Calculated properties

## NbMnSi (niobium manganese silicide) [Pnma], (1 1 1) surface plane
r2SCAN meta-GGA results
surface energy σ: 2.50 J/m2

## Fe6Al2C [Fm-3m], (311) surface
DFT (PBEsol) results
surface energy σ: 2.63 J/m2

## ZrNb3Mn6Fe2 [P3m1], (01-11) surface
r2SCAN meta-GGA results
surface energy σ: 2.35 J/m2

## (011̄2)-oriented HfLiRbTeO₆ surface [R3]
r²SCAN+rVV10 results
remark: may be polar
surface energy σ: 1.18 J/m2

## K3LiGe2Si2 [Pnma], (011) surface
r2SCAN meta-GGA results
surface energy σ: 0.37 J/m2

## Ni-Pd compound Ni₄Pd [Immm], (1 1 0) surface plane
r²SCAN+rVV10 results
surface energy σ: 2.14 J/m2

## Ba₃Fe₄Pd₂As₆ (barium iron palladium arsenide) [I4/mmm], (1 0 3) surface plane
r2SCAN meta-GGA results
surface energy σ: 0.75 J/m2

## (213̄1)-oriented NaRuO₆H₆ surface [R3̄]
r²SCAN+rVV10 results
remark: perhaps lowered by a distortion
surface energy σ: 0.57 J/m2

## Th₄AuAs₃ (thorium gold arsenide) [R3̄m], (0001) surface plane
r²SCAN+rVV10 results
surface energy σ: 1.61 J/m2

## K2Se2O7 [C2], (11-1) surface
r2SCAN meta-GGA results
surface energy σ: 0.15 J/m2

## Si3B22C4 [Cm], (010) surface
r2SCAN meta-GGA results
surface energy σ: 3.02 J/m2

## Co-Ni compound CoNi₂ [P3̄m1], (011̄1) surface plane
r2SCAN meta-GGA results
surface energy σ: 2.21 J/m2

## BiTiOsO₆ (bismuth titanium osmium oxide) [Pna2₁], (0 0 1) surface plane
r2SCAN meta-GGA results
remark: may be polar
surface energy σ: 1.08 J/m2

## NaCaSb [P4/nmm], (110) surface
r2SCAN meta-GGA results
surface energy σ: 0.46 J/m2

## (1 0 2)-oriented Co₆Mn₄CrVB₆ surface [Pm]
r2SCAN meta-GGA results
surface energy σ: 3.13 J/m2

## (0 0 1)-oriented As₂O₃ surface [P4̄2₁c]
r²SCAN+rVV10 results
surface energy σ: 0.08 J/m2